| Formula | Space group | Case | Method | Calculated E_g [eV] | measured |
|---|---|---|---|---|---|
| Li2SrAg2P2 | R-3m | (10-11) surface, 7.4 Å film | HSE06 | 0.9 | - |
| La₃Rh₂CuIn₃(101̄0) surface | P6̄2m | 13.0 Å film | HSE06 | 0.0 | - |
| BiAsS₃ | Pnma | - | HSE06 | 1.6 | - |
| SrCaMgP₂(010) surface | Cmc2₁ | 8.2 Å film | HSE06 | 1.5 | - |
| stannite-type Cu₂HgGeS₄(100) surface | - | 10.9 Å film | HSE12 | 0.2 | bulk Cu2HgGeS4 (high-temperature orthorhombic, Pmn21): band gap 1.6 eV |
| Co₅Cu₂ | R3̄m | - | r2SCAN+rVV10 | 0.0 | - |
| GdTe₃ | Cmcm | 2D slab, 2 layers | rVV10+SOC | 0.0 | - |
| MgGa₂Se₃Te | C2 | - | HSE06 | 2.3 | - |
| Ba₂TiS₃Se(010) surface | Immm | 7.3 Å film | HISS | 1.1 | - |
| TiMo₈(010) surface | C2/m | 4.4 Å film | N12 | 0.0 | - |
| Pd₇Ag₆(101̄1) surface | R3̄m | 8.8 Å film | HSE12s | 0.0 | - |
| ordered Ni₂BiSbAs₁.₅P₀.₅ | P1 | - | HSE06 | 0.0 | - |
| HgAsP(112̄0) surface | R3m | 5.2 Å film | HSE06 | 1.1 | - |
| Li₂NbO₃(010) surface | C2/m | 13.2 Å film | HSE06 | 1.8 | - |
| TaNi₄Al₅(110) surface | P4/mmm | 6.0 Å film | PBEsol | 0.0 | - |
| YHOSe | P2₁/m | - | HSE06 | 3.1 | - |